First-principles data

1. Fe3Rh4In in Im-3m, double counting: fixed, bands: pbesol, kelvin: 600: PBEsol+DMFT at 600 K with a fixed double counting magnetic-ion character at the poorer band edge in DMFT, set to 0 if gapless or if a wide band determines the gap 0.00 %
2. Mg4Ti3VN8 in R-3m: PBEsol+DMFT at 600 K magnetic-ion character at the poorer band edge in DMFT, set to 0 if gapless or if a wide band determines the gap 0.00 %
3. Ni2Pd5Te in C2/m, double counting: following, bands: pbesol, kelvin: 600: PBEsol+DMFT at 600 K magnetic-ion character at the poorer band edge in DMFT, set to 0 if gapless or if a wide band determines the gap 0.00 %
4. YTa3V2Fe12 in I-4m2, double counting: fixed, bands: r2scan, kelvin: 600: r²SCAN+DMFT at 600 K with a fixed double counting magnetic-ion character at the poorer band edge in DMFT, set to 0 if gapless or if a wide band determines the gap 0.00 %